First-principles data

Q: What does PET-OMat-S (machine-learned potential) give for a substitutional Ti impurity at the Zr site in zirconium zinc nitride Zr3Zn3N (space group No. 227) (1 in 12)?
A: The substitutional energy is 0.25 eV.

Q: What does hybrid DFT (HSE06) give for a neutral Ge vacancy (5-fold site) in calcium copper zinc germanide Ca2Cu4ZnGe3 (space group No. 115) (30-atom cell)?
A: The near-Fermi-level density of states (DOS, window half-width ≈ 0.4 eV) is 0.325 states/eV per atom.

Task: estimate the DFT (PBEsol) result for Ti6CuTeSe (space group P-6).
Answer: E_form -0.52 eV/atom

Task: estimate the DFT (PBEsol) result for the Fe-Ir compound Fe13Ir3 (space group No. 123).
Answer: isotropic aggregate V_S 2.975 km/s and θ_D from elastic constants 432.6 K

Q: What does r²SCAN+SOC give for MgPdGa (space group Pnma)?
A: The calculated E_g is 0.00 eV.

Q: What does PET-OMat-S (machine-learned potential) give for the Ca-Mg-Cu compound CaMg2Cu4 (space group No. 139)?
A: The mean atomic volume is 17.2 Å³/atom.

Q: What does PET-OMAD-S (machine-learned potential) give for the (100) facet of cesium palladium telluride Cs2PdTe2 (space group No. 71) (6.1 Å film)?
A: The surface energy per unit area is 0.45 J/m².

Task: estimate the DFT (r2SCAN) result for the tantalum niobium gallium nitride Ta3Nb3Ga2N2 (space group No. 8).
Answer: average bond length from Ta to its 2 closest atoms 2.149 Å and average bond length from Nb to its 2 closest atoms 2.224 Å

Task: estimate the r²SCAN+rVV10 result for the iron zirconium fluoride FeZrF6 (space group No. 225).
Answer: spin polarisation in the vicinity of the Fermi level -100 % and highest spin moment of any atom 3.652 μB

Task: estimate the DFT (r2SCAN) result for a substitutional Lu impurity at the Sr site in ordered Sr0.25Ca0.75O (space group No. 221) (1 in 4) (remark: doubtful: the moment doesn't fit the electron count, so bands are partly filled on this k-mesh).
Answer: cell spin magnetic moment 0.777 μB and highest spin moment of any atom 0.022 μB

Q: What does hybrid DFT (HSE06) give for the (100) facet of Y2NBi (space group No. 129) (4.5 Å film)?
A: The EA is 2.60 eV.

Task: estimate the PET-OMat-S (machine-learned potential) result for the neutral Sr self-interstitial in Sr-Pt-Al compound Sr2PtAl (space group No. 160) (28-atom cell, from the pure elements).
Answer: ΔE_f 1.75 eV

Q: What does r²SCAN+SOC give for the (101) surface of Nb4VGa3 (space group I4/mcm) (4.4 Å film) (remark: doubtful: it includes the strain energy of another functional's geometry)?
A: The surface energy per unit area is 2.13 J/m².

Q: What does DFT (r2SCAN) give for the Ta-Nb-Rh-Co compound Ta2NbRh2Co7 (space group No. 99)?
A: The unit cell dimension a is 3.682 Å and the cell length c is 10.92 Å.

Task: estimate the DFT (r2SCAN) result for a neutral Ca vacancy in Ca-Zn-Ga-Al compound Ca2Zn3Ga4Al (space group No. 115) (40-atom cell).
Answer: average outward breathing displacement of the defect's nearest neighbours -0.022 Å and largest atomic shift in the host crystal 0.079 Å

Q: What does HISS give for a substitutional Te impurity at the Si site in Mg2SiO4 (space group No. 164) (1 in 6)?
A: The calculated largest gap near E_F is 4.951 eV and the calculated HOMO-LUMO energy gap ΔE_HL is 4.951 eV.
When undoped Mg2SiO4 (forsterite, Pnma) is measured, the optical gap is 7.5 eV (single crystal, onset of absorption, possibly excitonic, band gap may be higher, optical transmission).

Q: What does DFT-LDA give for the Y-Al compound Y3Al (space group No. 221) (remark: doubtful: it includes the strain energy of another functional's geometry)?
A: The E_form is -0.20 eV/atom.

Task: estimate the hybrid DFT (HSE06) result for ordered GaAs0.8Sb0.2 (space group No. 82).
Answer: calculated E_g^dir 1.176 eV

Task: estimate the DFT (PBEsol) result for the (110) facet of W-Mn-Ga compound WMn2Ga (space group No. 123) (8.4 Å film).
Answer: magnetic moment per atom 0.60 μB/atom

Task: estimate the MS0 result for Pd2NiTe4 (space group C2/m) (remark: doubtful: it includes the strain energy of another functional's geometry).
Answer: E_form -0.37 eV/atom

Task: estimate the OFR2 result for the rubidium copper oxide RbCuO2 (space group No. 11).
Answer: calculated E_g 1.06 eV

Task: estimate the HISS result for FrAgSnCl4F2 (space group No. 5).
Answer: mean atomic volume 30.2 Å³/atom

Task: estimate the HSE12s result for the beryllium mercury telluride BeHg3Te4 (space group No. 215).
Answer: calculated E_g 1.03 eV

Task: estimate the HISS+SOC result for the (11-20) facet of uranium lanthanum oxide ULa2O6 (space group No. 164) (3.9 Å film).
Answer: VBM depth below vacuum 6.50 eV